DFT results

At the r2SCAN level, AuC2GaZr4 in P-6m2 shows a wavelength (dip in reflectance) of 510 nm and a reflectance (dip in reflectance) of 40 %.
According to r2SCAN, GaMg2Zn in P4/mmm has a wavelength (dip in reflectance) of 520 nm and a reflectance (dip in reflectance) of 56 %.
According to r2SCAN, NP3Sc8Se3 in R-3m has a wavelength (dip in reflectance) of 540 nm and a reflectance (dip in reflectance) of 26 %.
According to r²SCAN+rVV10, LaRhSb in P63/mmc has a wavelength (dip in reflectance) of 560 nm and a reflectance (dip in reflectance) of 33 %.
According to r2SCAN, Mg5AuGa4 in P4/mmm has a wavelength (dip in reflectance) of 480 nm and a reflectance (dip in reflectance) of 61 %.
At the r2SCAN level, Au6CaSn4Sr3 in R-3m shows a wavelength (dip in reflectance) of 500 nm and a reflectance (dip in reflectance) of 54 %.
According to r2SCAN, RhRu3 in Pmmn has a wavelength (dip in reflectance) of 720 nm and a reflectance (dip in reflectance) of 69 %.
At the r2SCAN level, Au3Ge4SnSr2 in P-4m2 shows a wavelength (dip in reflectance) of 440 nm and a reflectance (dip in reflectance) of 49 %.
According to r²SCAN+rVV10, BiHgIn2 in Fm-3m has a wavelength (dip in reflectance) of 720 nm and a reflectance (dip in reflectance) of 53 %.
According to r²SCAN+rVV10, Ba4Bi8Zn3 in P-4m2 has a wavelength (dip in reflectance) of 600 nm and a reflectance (dip in reflectance) of 31 %.
According to r2SCAN, Sr2Ag2Au4Al in I4/mmm has a wavelength (dip in reflectance) of 630 nm and a reflectance (dip in reflectance) of 61 %.
According to r2SCAN, Ir2PtSc4Zn in R-3m has a wavelength (dip in reflectance) of 420 nm and a reflectance (dip in reflectance) of 29 %.
According to r2SCAN, Al2ScY2 in P4/mbm has a wavelength (dip in reflectance) of 510 nm and a reflectance (dip in reflectance) of 42 %.
According to r2SCAN, Ba5Si4 in C2/m has a wavelength (dip in reflectance) of 470 nm and a reflectance (dip in reflectance) of 39 %.
According to r2SCAN, Th2CH2 in P-3m1 has a wavelength (dip in reflectance) of 410 nm and a reflectance (dip in reflectance) of 25 %.
According to r2SCAN, Al4Fe3Ni in P4/mmm has a wavelength (dip in reflectance) of 460 nm and a reflectance (dip in reflectance) of 46 %.